We ran DFT-r2SCAN on alpha″-Fe8N and found that its magnetic moment is 2.3 μB per atom. Experiment gives Fe8N (I4/mmm) a saturation moment per atom of 2.09 μB (α'').
We ran DFT-HSE06 on a neutral Sc-on-Y antisite (site 3 of 3) in Y3Sc2GaN6 (Cm) (36-atom cell, from the pure elements) and found that its defect formation enthalpy ΔHf is -0.4 eV.
When Zn substituting for Ge in BaMgAgGe2 (I-4m2) (1 in 18) is calculated with GAM (remark: doubtful: it includes the strain energy of another functional's geometry), the substitution energy E_sub is 0.3 eV.
We ran DFT-r2SCAN on a neutral Cu(i) center in rhombohedral Ni2SrTeO6 (R3) (40-atom cell) and found that its largest displacement of a host atom is 0.298 Å.
When rhombohedral Al2Ga13TiAs16 (R3) is calculated with DFT-HSE06 (remark: doubtful), the computed largest energy gap near the Fermi level is 0.566 eV.
When a Mg(Ir) center in A15 IrNb3 (1 in 8) is calculated with DFT-r2SCAN, the average DOS within approximately ±0.4 eV of the Fermi level is 0.736 states/eV per atom.
We ran DFT-PBEsol on a neutral V(Pt) center in hexagonal CuPtNb (P-6m2) (36-atom cell, from the pure elements) (remark: doubtful) and found that its defect formation enthalpy ΔHf is 2.2 eV.
When a neutral V(Al) center (next to 4 P) in orthorhombic Al5GaP3Sb3 (Pmm2) (24-atom cell) is calculated with AM05+SOC (remark: doubtful), the total spin moment per cell is 0.048 μB and the largest local magnetic moment (spin contribution) is 0.004 μB.